{"compound": "GaAl2As3", "space_group": "P3m1", "method": "GW (G0W0 from PBE)", "theoretical E_gap [eV]": 1.9}